Computed values

r2SCAN on HSE06 geometries gives a complex of a nitrogen atom occupying an arsenic lattice site and an interstitial hydrogen atom (N_As–H_i) in zinc-blende AsGa (S = 1/2 center, net charge 0, symmetry ~C3v) a total net spin on arsenic atoms of 0.27 electrons, a total net spin on gallium atoms of 0.47 electrons, a total net spin on hydrogen atoms of 0.19 electrons and a total net spin on nitrogen atoms of 0.08 electrons.